First-principles data

crystal, symmetry, method, modulus of rigidity [GPa], modulus of elasticity in tension [GPa]
BaNd2PdO5, No. 127, r²SCAN+rVV10, 63, 164